Within r²SCAN+rVV10, a free-standing (001) film of 16 cation layers cut from rutile (P42/mnm) TiO2 (bare) (remark: not checked against measurements) is found to have a cation interlayer distance d_7,8, counted from the surface and averaged over the two sides of the slab of 1.260 Å and a cation interlayer distance d_8,9, counted from the surface and averaged over the two sides of the slab of 1.694 Å. An O atom (bonded to 1 In, 1 Ga and 1 Zn; to 1 In, 2 Ga and 1 Zn without the defect; 3.15 Å from the defect) at an O vacancy holding one H (charge -1; as H on metal; the missing O was bonded to 1 In, 1 Ga and 1 Zn; nearest metals Zn at 1.5 Å, Ga at 1.6 Å, In at 2.4 Å, Ga at 3.1 Å and Zn at 3.3 Å) in amorphous indium gallium zinc oxide with an atomic ratio of In:Ga:Zn = 1:3:2 was studied in HSE06 on r²SCAN geometries (remark: such values missed their lab check; a learned potential made the glass; the structure isn't a minimum in HSE06; metals trap two of the electrons, and in HSE06 such forms are almost never as stable as charge +1), where its ¹⁷O quadrupolar coupling constant C_Q equals -3.31 MHz. Within r²SCAN+rVV10, the reaction [C2F3O2]* + MoO2Cl2 → Cl* + [C2F3O2]MoO2Cl at a full inhibitor layer of CF3COOH (bound by CF3COOH + OH* → C2O2F3* + H2O; 3.4 per nm²), less one molecule per cell, on a-SiO<sub>2</sub> with an OH site density of 4.1 sites/nm² (1.45 nm² periodic slab model) (remark: an unconfirmed saddle; one patch of a glass that a learned potential made; the slab has a lower form) is found to have a net Bader charge of the reacting Si atom at the TS of 3.26 e, a net Bader charge of the reacting O atom at the TS of -1.31 e, a net Bader charge of the reacting Mo atom at the TS of 2.54 e and a net Bader charge of the reacting Cl atom at the TS of -0.70 e. Within r2SCAN meta-GGA, a zinc atom occupying a lanthanum lattice site (Zn<sub>La</sub>) in hexagonal La<sub>2</sub>O<sub>3</sub> [P-3m1, trigonal] (μ<sub>tot</sub>(q = 0) = 1 μB, μ<sub>tot</sub>(q = -1) = 0 μB) (remark: the same atoms are lower as another defect; the host also self-traps holes; such energies were too low in their lab check) is found to have a Franck-Condon photoionization energy for hole release from charge 0 of 0.93 eV. the decomposition CH<sub>3</sub>CH* → CH<sub>3</sub>C* + H* over MnP-structured RhSi (011), Si termination, axes b < a < c was studied in rev-vdW-DF2 (remark: this method missed its lab check), where its E<sub>TS</sub> − E<sub>IS</sub>, with the adsorbed reactant as initial state equals 1.23 eV. O on C's site at the coherent twin boundary on (111) in cubic SiC [F-43m, cubic] (rotation twin, q = 0) was studied in r2SCAN meta-GGA (remark: not checked against measurements; the charge may not stay on the guest; a lower structure may be missing), where its segregation energy at the site closest to the fault plane (negative = bound) equals 0.487 eV, its minimum segregation energy among sites near the fault, negative if attractive equals 0.120 eV and its change in fault energy per 1% of sites, estimated for a dilute random solid solution equals 21.1 mJ/m². Within r²SCAN + Landauer transport, Ti at the Σ7 (321)[-111] symmetric tilt grain boundary in fcc Cu (substituting for Cu, 4.18 solute atoms per nm²) (remark: this method missed its lab check on pure metals' clean boundaries; the solute changed the boundary's structure; may not be converged) is found to have a ΔRA relative to the clean boundary of 0.384 fΩ m², an area-specific resistance of 0.541 fΩ m², a 1 − T̄ (T̄ = mean electron transmission probability) of 38.2 % and an areal Landauer conductance of 0.7066 ×10¹⁵ S/m². the first intermediate in the aqueous cleavage of the Si-Si bond of Si(OSiH3)(SiH3)2-SiH3 (a cluster model of silicon under its native oxide) by water (3 further explicit waters, in pure water, associative path; at this point: adduct) was studied in B3LYP-D4/C-PCM, where its interatomic distance r(Si-Si) for the bond to the departing group equals 2.350 Å. Within HSE06 on r²SCAN+rVV10 geometries, an anti-aligned SnS<sub>2</sub>-on-HfS<sub>2</sub> bilayer in the AbC BaC registry (anion positions in capital letters, lowest plane first, strained to remove the lattice mismatch) (remark: not checked against measurements) is found to have a valence band maximum at the Γ point with respect to the top-surface vacuum level of -7.082 eV, a fraction of the VBM probability density in layer 1 from the bottom of 99 %, a fraction of the VBM probability density in layer 2 from the bottom of 1 %, an energy of the conduction band bottom at M with the top-side vacuum level set to zero of -5.056 eV, a fraction of the CBM probability density in layer 1 from the bottom of 66 % and a fraction of the CBM probability density in layer 2 from the bottom of 34 %. Within r²SCAN+rVV10 with PBEsol's Born charges and ε∞, perovskite SrTiO3 ((110) film clamped to the lattice of SrNbO3, space group Cc, pseudocubic axes a ≤ b, single domain at 0 K and fixed strain) (remark: this method missed its lab check; the cell is polar, so this may be a frozen ferroelectric's response; omits the quantum motion that keeps real SrTiO3 non-polar) is found to have an out-of-plane ε<sub>r</sub> between E = −1 and +1 MV/cm of 88.7, an out-of-plane ΔP at 1 MV/cm of 7.77 μC cm⁻² and an energy-storage density W at 1 MV/cm normal to the film of 4.27 J/cm³. Re_2 cluster on monolayer WSe<sub>2</sub> (putative global minimum, unreacted with the surface) was studied in HSE06+D3(BJ)//r²SCAN+rVV10 (remark: the same calculation in r2SCAN+rVV10 missed its lab check; rests on an intact structure that is metastable against reacting with the surface), where its average adatom–adatom binding energy per atom of the cluster, isolated-adatom reference (positive = attractive) equals 1.68 eV, its energy cost of splitting off one atom as an isolated adatom equals 3.36 eV and its per-atom atomization energy of the supported cluster, to free atoms and the bare surface equals 2.46 eV. An In atom (bonded to 6 O; 3.09 Å from the defect) at an O vacancy holding two H (charge +2; as one H on metal and a hydroxyl; the missing O was bonded to 3 In; nearest metals In at 1.8 Å, In at 2.5 Å, In at 2.7 Å, Zn at 3.3 Å and In at 3.5 Å) in amorphous In-Ga-Zn oxide (In:Ga:Zn = 3:1:1) was studied in HSE06 on r²SCAN geometries (remark: such values missed their lab check, which had only other elements; a learned potential made the glass), where its ¹¹⁵In NQCC (C_Q) equals 277 MHz.